DFT results

MoCu₂ (I4/mmm, No. 139) by DFT-PBEsol => elastic-constant Debye temperature T_D 391.3 K
Ca₂PtPd (P4/mmm, No. 123) by hybrid DFT (HSE06) => elastic-constant Debye temperature T_D 226.7 K
gallium arsenate (Cmmm, No. 65) by DFT-PBEsol => elastic-constant Debye temperature T_D 672.7 K
ordered Mg₀.₄Hg₀.₄Zn₀.₂Te (R3m, No. 160) by DFT-PBEsol => elastic-constant Debye temperature T_D 160.6 K
Na3AuSe2 (R-3c) by WC => elastic-constant Debye temperature T_D 185.0 K
Sr₂BiSbO₆ (C2/m, No. 12) by MACE-MPA-0 (machine-learned potential) => elastic-constant Debye temperature T_D 347.6 K
Sr₂CaSe₃ (P3̄m1, No. 164) by DFT (r2SCAN) => elastic-constant Debye temperature T_D 290.3 K
AuAlSiSe4 (I-4) by HSE12 => elastic-constant Debye temperature T_D 237.1 K
Ba4ZnCd (Cmmm) by hybrid DFT (HSE06) => elastic-constant Debye temperature T_D 137.2 K
Cu₂MgSiO₄ (C2/m, No. 12) by PBE0 => elastic-constant Debye temperature T_D 590.6 K
ZrPd3Au2 (Cmmm) by DFT-PBEsol => elastic-constant Debye temperature T_D 300.8 K
Ta₂WTiC₄ (Amm2, No. 38) by DFT-PBEsol => elastic-constant Debye temperature T_D 516.5 K